Computed values

Crystal & Space group & System & Method & Remark & Result \\
\hline
orthorhombic ScNbH$_{2}$ & Pmmm & +2.4% biaxial strain in the (100) plane & DFT (PBEsol) & - & density of states within about 0.2 eV of the Fermi energy 0.465 states/eV per atom \\
orthorhombic NbSiO$_{4}$ & Cmmm & at 6 GPa & SCAN & - & density of states within about 0.2 eV of the Fermi energy 0.187 states/eV per atom \\
monoclinic GeSi$_{7}$ & Pm & +2.4% uniaxial strain along [001] & PET-MAD-S 1.6 (machine-learned potential) & - & strain energy 5.205 meV atom⁻¹; σ$_{uniaxial}$ (tensile > 0) 3.372 GPa \\
rhombohedral SrHf$_{3}$O$_{6}$ & R32 & - & revPBE & doubtful: it includes the strain energy of another functional's geometry & E$_{f}$ -2.94 eV/atom \\